Simulation summary

We ran DFT-HSE06 on LiNO3·H2O (Imm2, No. 44) and found that its calculated least direct gap is 5.13 eV.

When Na2AuSb (Cmcm, No. 63) is calculated with PET-OMAD, the rise of pressure for each kelvin at fixed volume and 300 K by a learned potential is 2.22 MPa/K.